Task: estimate the r2SCAN with HSE06 band edges result for Nb_Hf in orthorhombic-I HfO2 (Pbca).
Answer: number of unpaired electrons in the +1 charge state 0.00, number of unpaired electrons in the 0 charge state 1 and number of unpaired electrons in the -1 charge state 2